Compound & Space group & System & Method & Remark & net magnetization [Bohr magnetons per atom] \\
\hline
Fe4Pt3Ni & P4/mmm & (110) surface, 7.5 Å film & SOGGA & - & 1.69 \\
Co₃Pd & No. 139 & (100) surface, 5.4-Å-thick slab & HISS & doubtful: the run may have ended in a false, metastable or unconverged electronic or spin state & 1.59 \\
MgMn₂F₆ & No. 148 & - & LDA+U & - & 1.11 \\
Pd4Ni & I4/m & - & optPBE-vdW & - & 0.44 \\
U₂PtC₂ & No. 139 & (110) surface, 4.9-Å-thick slab & MVS & - & 0.79 \\
GdVO4 & - & (100) film, about 7 Å thick, with S for the outermost O & HISS & - & 1.17 \\
CrIr₄ & - & (110) film, film thickness ~8 Å, {210}-oriented with respect to the parent cubic axes, Ni in place of the outermost Ir & LDA & - & 0.02 \\
CoPd & No. 187 & (112̄0) surface, 6.6-Å-thick slab & HSE06 & - & 1.18 \\
GdNi3PdIn & R3m & - & HISS & - & 1.56 \\
Nb3VTe8 & R-3m & sheet, 1 layer & rVV10 & not the ground state & 0.21 \\
Ce2Fe2O3S2 & I4/mmm & - & r²SCAN & - & 1.01 \\
FePt4 & I4/m & (110) surface, 8.7 Å film & HSE06 & - & 1.09 \\
Fe₃As & No. 194 & (101̄0) surface, 8.7-Å-thick slab & HSE06 & - & 2.15 \\
IrCo7Ni2 & C2/m & (100) surface, 6.2 Å film & LDA & - & 1.34 \\
CaIrO₃ & No. 63 & (110) surface, 9.0-Å-thick slab & BLYP & doubtful & 0.00 \\
V₂Fe₄Ni₅Pt & No. 107 & - & PBEsol & - & 1.03 \\